ThUCu4Si4 in P4/mmm, interstitial O | DFT-r2SCAN | partial atomic volume of a single added O atom 9.9 Å³ | change in total cell magnetisation on addition of one oxygen atom 21.53 μ_B
Co10GaB3 (cobalt gallium boride) in Fm-3m, interstitial O atom | DFT-r2SCAN | partial atomic volume of a single added O atom 9.2 Å³ | change in total cell magnetisation on addition of one oxygen atom 2.39 μ_B